Simulation summary

| compound | case | theory | remark | result |
|---|---|---|---|---|
| amorphous In-Ga oxide (In:Ga = 1:5) | Ga atom (neighbours O at 1.81, 1.87 and 1.88 Å; H at 1.62 Å; nearest metal Ga at 3.09 Å; 1.62 Å from the defect) at an O vacancy holding two H (charge +2; as one H on metal and a hydroxyl; the missing O was bonded to 1 In and 2 Ga; nearest metals Ga at 1.8 Å, Ga at 1.9 Å, In at 2.5 Å, Ga at 3.2 Å and Ga at 3.6 Å) | LAK ΔSCF on r²SCAN geometries | not checked against measurements; a learned potential made the glass; without the cell's charged background, about 0.2 eV higher per unit of positive charge | XPS chemical shift ΔEb of the Ga 2p level relative to its mean in the defect-free film 0.59 eV |
| amorphous Ga-Zn oxide (Ga:Zn = 2:1) | Ga atom (with a share of the trapped electrons; neighbours O at 1.89, 1.91 and 1.95 Å; nearest metal Ga at 2.47 Å; 4.14 Å from the defect) at interstitial H (charge -1; as a hydroxyl; nearest metals Ga at 2.5 Å, Ga at 2.7 Å, Ga at 3.1 Å, Ga at 3.3 Å and Ga at 3.3 Å) | HSE06 ΔSCF on r²SCAN geometries | not checked against measurements; a learned potential made the glass; metals trap two of the electrons; includes a lasting rearrangement of the glass; without the cell's charged background, about 0.2 eV higher per unit of positive charge | XPS chemical shift ΔEb of the Ga 2p level relative to its mean in the defect-free film -0.04 eV |
| non-crystalline In-Ga oxide of metal composition In:Ga = 1:1 | Ga atom (neighbours O at 1.81, 1.83, 1.84 and 1.89 Å; nearest metal In at 2.97 Å; 2.3 Å from the defect) at an O vacancy (charge +2; the missing O was bonded to 1 In and 2 Ga; nearest metals Ga at 2.2 Å, Ga at 2.3 Å, In at 2.5 Å, Ga at 2.8 Å and Ga at 3.6 Å) | r²SCAN ΔSCF | not checked against measurements; a learned potential made the glass; without the cell's charged background, about 0.2 eV higher per unit of positive charge | XPS chemical shift ΔEb of the Ga 2p level relative to its mean in the defect-free film 0.76 eV |
| amorphous In-Ga oxide (In:Ga = 1:2) | Ga atom (neighbours O at 1.83, 1.84 and 1.86 Å; H at 1.63 Å; nearest metal Ga at 2.84 Å; 1.63 Å from the defect) at an O vacancy holding one H (charge +1; as H on metal; the missing O was bonded to 2 In and 2 Ga; nearest metals Ga at 1.9 Å, In at 2.1 Å, In at 2.3 Å, Ga at 2.5 Å and Ga at 3.7 Å) | r²SCAN ΔSCF | not checked against measurements; a learned potential made the glass; the structure isn't a minimum in HSE06; without the cell's charged background, about 0.2 eV higher per unit of positive charge | XPS chemical shift ΔEb of the Ga 2p level relative to its mean in the defect-free film 0.27 eV |
| In-Ga-Zn oxide (amorphous, 3:2:1 metal atomic ratio) | Ga atom (with a share of the trapped electrons; neighbours O at 1.83, 1.89 and 1.91 Å; nearest metal Ga at 2.44 Å; 1.66 Å from the defect) at an O vacancy (charge 0; the missing O was bonded to 2 In and 2 Ga; nearest metals Ga at 1.7 Å, Ga at 1.8 Å, In at 2.0 Å, In at 2.4 Å and In at 3.5 Å) | HSE06 ΔSCF on r²SCAN geometries | not checked against measurements; a learned potential made the glass; includes a lasting rearrangement of the glass | XPS chemical shift ΔEb of the Ga 2p level relative to its mean in the defect-free film -0.38 eV |
| coherently strained Al0.25Ga0.75N on GaN(0001) | Ga atom (bonded to 3 N at 1.86 to 1.87 Å; 2.4 Å from the defect's centre; 6.0 Å into the GaN from the interface at the Ga face (0001) of GaN) at an N vacancy (charge +3; 6.2 Å into the GaN from the interface at the N face (000-1) of GaN) in a stack | r²SCAN ΔSCF on HSE06 geometries | atoms' shifts narrowly missed their lab check; one small model of the interface; the alloy is an ordered stand-in; a final state kept from drawing electrons into an empty level | ΔBE(Ga 2p) vs. the interior average of defect-free GaN 1.80 eV |
| In-Ga-Zn oxide (amorphous, 1:4:1 metal atomic ratio) | Ga atom (neighbours O at 1.89, 1.94, 2.04 and 2.06 Å; H at 1.59 Å; nearest metal Ga at 3.06 Å; 1.59 Å from the defect) at an O vacancy holding one H (charge +1; as H on metal; the missing O was bonded to 1 In and 2 Ga; nearest metals Ga at 2.0 Å, In at 2.1 Å, Ga at 2.2 Å, Ga at 3.1 Å and In at 3.6 Å) | LAK ΔSCF on r²SCAN geometries | not checked against measurements; a learned potential made the glass; without the cell's charged background, about 0.2 eV higher per unit of positive charge | XPS chemical shift ΔEb of the Ga 2p level relative to its mean in the defect-free film -0.46 eV |
| In-Ga-Zn oxide (amorphous, 4:2:3 metal atomic ratio) | Ga atom (neighbours O at 1.82, 1.91 and 1.95 Å; H at 1.57 Å; nearest metal Zn at 2.97 Å; 1.57 Å from the defect) at an O vacancy with one H 2.7 Å away (charge -1; as H on metal; the missing O was bonded to 1 In, 1 Ga and 1 Zn; the metals nearest to the vacant site are Zn at 1.8 Å, In at 1.8 Å, In at 2.8 Å, In at 2.9 Å and Ga at 3.1 Å) | LAK ΔSCF on r²SCAN geometries | not checked against measurements; a learned potential made the glass; metals trap two of the electrons, and in HSE06 such forms are almost never as stable as charge +1; without the cell's charged background, about 0.2 eV higher per unit of positive charge | XPS chemical shift ΔEb of the Ga 2p level relative to its mean in the defect-free film 0.09 eV |
| non-crystalline Ga-Zn oxide of metal composition Ga:Zn = 1:5 | Ga atom (with a share of the trapped electrons; neighbours O at 1.87, 1.88 and 1.94 Å; nearest metal Zn at 2.44 Å; 1.55 Å from the defect) at an O vacancy (charge 0; the missing O was bonded to 1 Ga and 3 Zn; nearest metals Ga at 1.5 Å, Zn at 1.6 Å, Zn at 2.7 Å, Zn at 2.8 Å and Zn at 3.1 Å) | r²SCAN ΔSCF | not checked against measurements; a learned potential made the glass | XPS chemical shift ΔEb of the Ga 2p level relative to its mean in the defect-free film -0.81 eV |
| non-crystalline In-Ga oxide of metal composition In:Ga = 2:1 | Ga atom (with a share of the trapped electrons; neighbours O at 1.87, 1.91 and 1.93 Å; nearest metal In at 2.93 Å; 1.49 Å from the defect) at an O vacancy (charge 0; the missing O was bonded to 1 In and 2 Ga; nearest metals Ga at 1.5 Å, In at 2.1 Å, Ga at 2.1 Å, In at 3.0 Å and In at 3.5 Å) | r²SCAN ΔSCF | not checked against measurements; a learned potential made the glass | XPS chemical shift ΔEb of the Ga 2p level relative to its mean in the defect-free film -0.58 eV |
| amorphous InGaZnO4 (cooled at 270 K/ps) | metal with a share of the trapped electrons at an O vacancy holding one H (charge -1; with two electrons trapped on metals) | LAK ΔSCF on r²SCAN geometries | not checked against measurements; a learned potential made the glass; without the cell's charged background, about 0.2 eV higher per unit of positive charge; most sites may ionize in a larger cell; some sites include a lasting rearrangement of the glass; most sites are probably less stable than at charge +1 | Ga 2p BE shift vs. the defect-free film's Ga mean (average of 7 Ga sites) -0.78 eV; Ga 2p binding energy minus its mean value in the defect-free film (minimum over 7 Ga sites) -1.50 eV; ΔBE(Ga 2p) relative to the Ga mean in the defect-free film (max of 7 Ga sites) -0.31 eV |
| non-crystalline Ga-Zn oxide of metal composition Ga:Zn = 1:1 | Ga atom (with a share of the trapped electrons; neighbours O at 1.88, 1.90 and 1.99 Å; nearest metal Zn at 2.34 Å; 4.6 Å from the defect) at interstitial H (charge -1; as a hydroxyl; nearest metals Zn at 2.5 Å, Zn at 2.6 Å, Zn at 3.0 Å, Ga at 3.0 Å and Zn at 3.2 Å) | LAK ΔSCF on r²SCAN geometries | not checked against measurements; a learned potential made the glass; metals trap two of the electrons; without the cell's charged background, about 0.2 eV higher per unit of positive charge | XPS chemical shift ΔEb of the Ga 2p level relative to its mean in the defect-free film -0.67 eV |
| In-Ga-Zn oxide (amorphous, 5:1:6 metal atomic ratio) | Ga atom (neighbours O at 1.83, 1.85, 1.86 and 1.90 Å; nearest metal Zn at 2.72 Å), defect-free, quenched sample 5 | LAK ΔSCF on r²SCAN geometries | not checked against measurements; a learned potential made the glass | XPS chemical shift ΔEb of the Ga 2p level relative to its mean in the defect-free film 0.40 eV |
| In-Ga-Zn oxide (amorphous, 4:1:1 metal atomic ratio) | Ga atom (neighbours O at 1.84, 1.85, 1.85 and 1.88 Å; nearest metal In at 3.06 Å), defect-free, quenched sample 7 | LAK ΔSCF on r²SCAN geometries | not checked against measurements; a learned potential made the glass | XPS chemical shift ΔEb of the Ga 2p level relative to its mean in the defect-free film 0.15 eV |
| In-Ga-Zn oxide (amorphous, 2:3:1 metal atomic ratio) | Ga atom (with a share of the trapped electrons; neighbours O at 1.87, 1.88 and 1.95 Å; nearest metal In at 2.68 Å; 1.64 Å from the defect) at an O vacancy (charge 0; the missing O was bonded to 1 In and 2 Ga; nearest metals Ga at 1.6 Å, In at 1.7 Å, Ga at 2.2 Å, Zn at 2.9 Å and In at 3.1 Å) | LAK ΔSCF on r²SCAN geometries | not checked against measurements; a learned potential made the glass | XPS chemical shift ΔEb of the Ga 2p level relative to its mean in the defect-free film -0.42 eV |
| polar-oriented Al0.25Ga0.75N with SiO2 overlayers | Ga atom (bonded to 3 N at 2.01 to 2.03 Å; 0.0 Å from the defect's centre; 0.5 Å into the Al0.25Ga0.75N from the interface at the metal face (0001) of Al0.25Ga0.75N) at a Ga dangling bond (backed by three N) (charge 0; spin moment 1 μB; 0.5 Å into the Al0.25Ga0.75N from the interface at the metal face (0001) of Al0.25Ga0.75N) in a stack | r²SCAN ΔSCF on HSE06 geometries | atoms' shifts narrowly missed their lab check; one small model of the interface; the mean of any spin-split line | ΔBE(Ga 2p) vs. the interior average of defect-free Al0.25Ga0.75N -0.24 eV |